DFT results

NiAuSn₂ (#164) was studied in PBEsol, where its volume equals 19.4 Å³/atom.